crystal, space group, theory, remark, result
tetragonal SrRhPdSn2, P4/nmm, r2SCAN, -, unscreened plasma energy of free electrons 4.42 eV; least unscreened plasma energy over polarisations 3.00 eV; lowest plasmon 11.26 eV; plasmonic quality −ε1/ε2 at 633 nm 0.74; sunlight absorbed by an opaque piece 34 %; daylight through a 10 nm film 47 %
rhombohedral Cs3Ho3PuS8, R-3m, HSE06, 4f levels left out, calculated least direct gap 2.08 eV